| formula | symmetry | theory | remark | computed energy band gap [eV] | experimental value |
|---|---|---|---|---|---|
| InAlN₂ | I4̄2d, tetragonal | DD-RSH-CAM with spin-orbit coupling | - | 2.9 | Al0.5In0.5N (alloy, wurtzite, P63mc): optical gap = 2.56 eV (film, sputtered on sapphire, degenerate n-type 10^20-10^21 cm-3, Burstein-Moss shifted) |
| NaNdGa4Se8 | Fddd | HSE06 hybrid DFT | 4f levels left out | 2.4 | - |